First-principles data

formula; system; method; remark; result
atomic Cl adsorbed on bare CoSi2(111), ending in a Si-Co-Si trilayer; coverage 0.91 per nm²; r2SCAN+rVV10; not checked against measurements; "adsorption energy (negative if bound) -3.45 eV; adsorption energy (against half a free Cl2 molecule) -2.14 eV"
AlCl3 adsorption on Ge(100)-2×1 with a single H on each atom of every dimer; intact molecule, surface coverage 0.78 nm^-2; ωB97M-V//r2SCAN+rVV10; "not checked against measurements; counts from the monomer, though the vapour can be largely dimers"; adsorption energy (negative if bound) -0.91 eV
MoCl5 on a-SiO2 with 2.1 OSiMe3 and 2.1 OH per nm²; intact molecule, surface coverage 0.69 nm^-2; HSE06-D3//r2SCAN+rVV10; "not checked against measurements; distant slab atoms move, so it may depend on the cell's size; one small patch, and a learned potential made the glass; the surface is metastable, as it has a lower form"; adsorption energy (negative if bound) -0.95 eV
O2 adsorbed on hydroxylated monoclinic HfO2(-111), with 2.3 terminal OH, 2.3 bridging OH and 2.3 H2O per nm²; intact molecule, surface coverage 0.76 nm^-2; ωB97M-V//r2SCAN+rVV10; not checked against measurements; adsorption energy (negative if bound) -0.21 eV
MoO2(acac)2 adsorbed on Mo(110); acac: acetylacetonate; rev-vdW-DF2; "this method missed its lab check; some starts fell apart, so it may be short-lived"; "adsorption energy (negative if bound) -6.00 eV; formation energy (against Mo(s), CH4(g), H2O(g) and H2(g)) 4.27 eV"
O2* on rutile TiO2(110) fluorinated with 5.2 on-top and 5.2 bridging F per nm²; intact molecule, surface coverage 0.87 nm^-2; RPBE-D3//r2SCAN+rVV10; "not checked against measurements; depends on the slab's thickness; the surface is metastable, as it has a lower form"; adsorption energy (negative if bound) -0.08 eV
AlHMe2 adsorbed on bare Ir(111); intact molecule, surface coverage 0.98 nm^-2; r2SCAN+rVV10; "this method missed its lab check; counts from the monomer, though the vapour can be largely dimers; at best metastable, as a reacted form is lower in r2SCAN+rVV10"; adsorption energy (negative if bound) -0.52 eV
H2O at the CH3-terminated Si(111) surface, one CH3 per topmost Si; intact molecule, surface coverage 0.87 nm^-2; ωB97M-V//r2SCAN+rVV10; not checked against measurements; adsorption energy (negative if bound) -0.11 eV
HBr adsorbed on hydroxylated bixbyite In2O3(111), with 3.4 bridging OH per nm²; coverage 0.56 per nm², intact; ωB97M-V//r2SCAN+rVV10; "not checked against measurements; at best metastable, as a reacted form is lower in r2SCAN+rVV10"; adsorption energy (negative if bound) -0.35 eV
CF4 adsorbed on hydroxylated monoclinic ZrO2(-111), with 4.5 bridging OH per nm²; coverage 0.75 per nm², intact; HSE06-D3//r2SCAN+rVV10; not checked against measurements; adsorption energy (negative if bound) -0.27 eV
ClF3 on the hydroxylated (0001) surface of hexagonal La2O3 carrying 10.0 OH groups per nm²; intact molecule, surface coverage 0.83 nm^-2; rev-vdW-DF2//r2SCAN+rVV10; "not checked against measurements; one of several forms of this termination; the surface is metastable, as it has a lower form; at best metastable, as a reacted form is lower in r2SCAN+rVV10"; adsorption energy (negative if bound) -1.99 eV
Al(C2H5)2(acac) adsorbed on Al-terminated RuAl(100); acac: acetylacetonate; optB88-vdW//rev-vdW-DF2; the same calculation in rev-vdW-DF2 missed its lab check; "adsorption energy (negative if bound) -2.90 eV; formation energy (against Al(s), CH4(g), H2O(g) and H2(g)) 2.94 eV"
CO2 adsorbed on Ru(0001) with an O precoverage of 11.8 nm⁻²; in-plane cell area 1.02 nm²; RPBE//rev-vdW-DF2; the same calculation in rev-vdW-DF2 missed its lab check on clean surfaces; adsorption energy (negative if bound) 0.09 eV
adsorbed AlCl3 on bare W(110); intact molecule, surface coverage 0.88 nm^-2; r2SCAN+rVV10; "this method missed its lab check; counts from the monomer, though the vapour can be largely dimers; at best metastable, as a reacted form is lower in r2SCAN+rVV10"; adsorption energy (negative if bound) -2.71 eV
CF3CH2OH adsorbed on hydroxylated α-Al2O3(0001) with 15.3 × 10¹⁴ bridging OH per cm²; intact molecule, surface coverage 0.73 nm^-2; rev-vdW-DF2//r2SCAN+rVV10; not checked against measurements; adsorption energy (negative if bound) -0.82 eV
InEt3 adsorbed on bare amorphous InGaZnO4; intact molecule, surface coverage 0.86 nm^-2; rev-vdW-DF2//r2SCAN+rVV10; "not checked against measurements; one small patch, and a learned potential made the glass; at best metastable, as a reacted form is lower in r2SCAN+rVV10"; adsorption energy (negative if bound) -1.66 eV
RhI3 adsorbed on Si-terminated MnP-type RhSi(011) (axes b < a < c); -; rev-vdW-DF2; this method missed its lab check; "adsorption energy (negative if bound) -5.14 eV; formation energy (against Rh(s), HI(g) and H2(g)) -4.05 eV"
EtOH adsorbed on 4H-SiC(0001), with one OH on each top Si atom; coverage 1.02 per nm², intact; r2SCAN+rVV10; "not checked against measurements; an idealized termination"; adsorption energy (negative if bound) -0.57 eV
ZrCl4 adsorbed on amorphous Si3N4 with 4.3 NH2 and 4.3 NH per nm²; intact molecule, surface coverage 0.86 nm^-2; ωB97M-V//r2SCAN+rVV10; "not checked against measurements; one small patch, and a learned potential made the glass; the surface is metastable, as it has a lower form"; adsorption energy (negative if bound) -2.28 eV
NbH3Cp2 adsorbed on Si-terminated NbSi2(10-12); -; optB88-vdW//rev-vdW-DF2; the same calculation in rev-vdW-DF2 missed its lab check; "adsorption energy (negative if bound) -1.54 eV; formation energy (against Nb(s), CH4(g) and H2(g)) 9.23 eV"
adsorbed CF2 on bare Ti(0001); intact molecule, surface coverage 0.84 nm^-2; r2SCAN+rVV10; "this method missed its lab check; the slab's magnetism is unchecked; the slab's magnetism is probably much exaggerated; at best metastable, as a reacted form is lower in r2SCAN+rVV10"; adsorption energy (negative if bound) -3.20 eV
trimethylchlorosilane (TMCS) adsorbed on clean Cu(111); intact molecule, surface coverage 1.14 nm^-2; rev-vdW-DF2; the same calculation in r2SCAN+rVV10 missed its lab check; adsorption energy (negative if bound) -0.44 eV
atomic H adsorbed on Si0.5Ge0.5(100)-(2×1), with one Cl on each dimer atom; coverage 0.82 per nm²; RPBE-D3//r2SCAN+rVV10; "not checked against measurements; one random arrangement of the alloy; a bond of the surface opens"; "adsorption energy (negative if bound) -1.50 eV; adsorption energy (against half a free H2 molecule) 0.79 eV"
adsorbed H2Se on bare Rh(111); intact molecule, surface coverage 1.01 nm^-2; rev-vdW-DF2; "the same calculation in r2SCAN+rVV10 missed its lab check; at best metastable, as a reacted form is lower in r2SCAN+rVV10"; adsorption energy (negative if bound) -1.13 eV